Computed values

GGA-PBEsol gives CrWF6 (R-3) (remark: doubtful: a missing or small moment may come from starting with too little spin, or none) a net spin moment of 0.40 Bohr magnetons per atom.
rVV10 predicts that C25H20BrNO3 (P1) (at 1.5 GPa) (remark: without LO-TO splitting) has an ω_max(Γ) of 3190 cm⁻¹.
SCAN gives MgLa2FeO6 (C2/m) a net spin moment of 0.20 Bohr magnetons per atom.
GGA-PBEsol predicts that Mo2RhNi (Pmmn) (+2.25% equibiaxial strain in (001)) has a V/N of 13.9 Å^3/atom.
r²SCAN predicts that La2SiO2 (I4/mmm) has a ΔH_f of -2.48 eV/atom.
DFT-LDA predicts that C2HCl5 (Pnma) (at 1 GPa) has an electron effective mass of 2.24 m₀.
PET-OMat-S (machine-learned potential) gives Pb2MgNSb (P4/mmm) a bulk modulus of 60 GPa.
rVV10 gives C18H10Cl2O2S2 (P-1) (remark: doubtful) an electron effective mass of 5.05 m₀.
PET-MAD-S 1.6 (machine-learned potential) gives Ti4Ru6Bi2SbAs (Cm) a V/N of 16.9 Å^3/atom.
rev-vdW-DF2 predicts that SnCl3Br (Pmn21) has a V/N of 32.5 Å^3/atom.
HSE predicts that SrCa2Te3 (C2/c) has a theoretical E_gap of 2.38 eV.
DFT-LDA predicts that Sr2Mo2CP2 (C2/m) (+1% equibiaxial strain in (100)) has a density of electronic states g(E) within roughly 0.2 eV on either side of the Fermi level of 0.700 states/eV per atom.
GGA-PBEsol predicts that Ti6Nb3FeRu2 (Cmmm) (-4.5% uniaxial strain along [100]) has a density of electronic states g(E) within roughly 0.4 eV on either side of the Fermi level of 0.842 states/eV per atom, a strain-induced change in total energy of 11.12 meV atom⁻¹ and a longitudinal stress in uniaxial tension (+) or compression (−) of -4.889 GPa.
CAM-B3LYP gives hexagonal delafossite ScCuO2 (+3% [11-20]/[1-100] shear strain) a theoretical E_gap of 6.83 eV. Measurements on unstrained ScCuO2 (phase not stated) find a band gap of 3.5 eV.
DFT-LDA predicts that KLiTlSb (R3m) has a ΔH_f of -0.40 eV/atom.
optPBE-vdW predicts that ZrRuFeSn (F-43m) has a ΔH_f of -0.38 eV/atom.
r²SCAN gives Ba2NiAl (R3m) (on the lattice of Ba2IrAl) a stiffness matrix element C44 of 1.65 GPa.
PET-OMat-S (machine-learned potential) predicts that Ti2PdNiSi4 (Pm) has a VRH shear modulus G of 48.70 GPa, a Hill Young's modulus E_H of 130.5 GPa, a Poisson's ratio ν_H in the Hill approximation of 0.340, a speed of sound (longitudinal, polycrystalline) of 6.117 km/s, an isotropic aggregate V_S of 3.012 km/s and a Debye temperature derived from elastic moduli of 413.6 K.
r²SCAN+rVV10 gives CuTi2Te4 (C2/m) a ΔH_f of -0.64 eV/atom.
optB86b-vdW gives Pt4AuNi5 (P4/mmm) (spins ferromagnetic) a density of electronic states g(E) within roughly 0.4 eV on either side of the Fermi level of 1.465 states/eV per atom, a degree of spin polarisation around E_F of -33.63 % and a maximum local spin moment of 0.693 μB.
r²SCAN predicts that MAX-phase Ti2GaN (+2.25% strain applied along the [0001] axis) has a density of electronic states g(E) within roughly 0.2 eV on either side of the Fermi level of 0.401 states/eV per atom, a strain-induced change in total energy of 5.043 meV atom⁻¹ and a longitudinal stress in uniaxial tension (+) or compression (−) of 5.589 GPa.
MACE-MPA-0 (machine-learned potential) predicts that Ga4BNP4 (R3m) has a stiffness matrix element C44 of 36.47 GPa, a Poisson's ratio ν_H in the Hill approximation of 0.301, a Vickers hardness (empirical model) of 5.862 GPa, a speed of sound (longitudinal, polycrystalline) of 5.750 km/s, an isotropic aggregate V_S of 3.067 km/s and a Debye temperature derived from elastic moduli of 395.1 K.
r²SCAN predicts that La3TiAl2O9 (P-3m1) has a density of electronic states g(E) within roughly 0.4 eV on either side of the Fermi level of 0.266 states/eV per atom, a degree of spin polarisation around E_F of 81.35 % and a maximum local spin moment of 0.690 μB.
mBEEF predicts that Sr4AsBr5 (C2/m) has a theoretical smallest direct gap of 2.597 eV.
DFT-LDA predicts that ordered Ga0.8Al0.2P (R3m) (+0.8% equibiaxial strain in (0001)) has a hole eff. mass (directional harmonic avg.) of 0.235 m₀.
OFR2 predicts that BaAgF6 (C2/m) has a density of electronic states g(E) within roughly 0.2 eV on either side of the Fermi level of 0.478 states/eV per atom.
HSE predicts that Cs2PbCl5Br (I4mm) has a ΔH_f of -1.39 eV/atom.
HSE gives Cr2AgS4 (Fd-3m) (spins up-up-down-down) a maximum local spin moment of 2.909 μB.
LAK predicts that Cu4Hg2SiGeS8 (Amm2) (remark: doubtful: it includes the strain energy of another functional's geometry) has a ΔH_f of -0.45 eV/atom.
rVV10 gives C10H4O2Se4 (P-1) (remark: doubtful: the cell isn't fully relaxed) a V/N of 14.0 Å^3/atom.
r²SCAN predicts that AgBC4N4 (P-43m) (remark: doubtful) has a hole eff. mass (directional harmonic avg.) of 4.625 m₀.
GLLB-SC gives ordered GeSe0.25Te0.75 (Pmc21) (+3% equibiaxial strain in (001)) a theoretical E_gap of 0.94 eV.